Simulation summary

r²SCAN ΔSCF on r²SCAN+rVV10 geometries run on ZnO(0001) (wurtzite, hydroxylated, 5.6 bridging OH/nm²), surface Zn atom (bonded to 3 O, and to Cl of the adsorbate; 1.3 Å below the adsorbate-free surface's top heavy atom) beside reacted SiHCl3 (split into Cl2HSi (on O) and Cl (on Zn)), surface coverage 0.92 nm⁻² (remark: its lab check passed, but had no case like this; the slab has an unscreened polarization field; other products may be lower) finished: final-state component of the Zn 2p3/2 CLS (referenced to the substrate line) = 0.05 eV